First-principles data

Within r2SCAN+D3(BJ)-ATM, V_S[0] (site 6 of 6) in HfSnS3Te in Cm, #8 (24-atom supercell, referenced to the pure elements) is found to have a formation energy E_f of 4.78 eV.
V_Ni[0] (next to 9 Ni and 3 Sn) in Ni5Sn in R32, #155 (simulation box of 24 atoms) was studied in GGA-PBEsol (remark: doubtful), where its total spin magnetic moment of the cell equals 1.131 Bohr magnetons.